{"formula": "cubic BAs", "sg": "F-43m", "case": "As on B's site next to interstitial H, charge +1, C3v symmetry", "xc": "HSE06 at r²SCAN's lattice", "remark": "the cell may be too small", "bond length H-As (at the defect, 64-site cell, one k-point) [Å]": 1.539}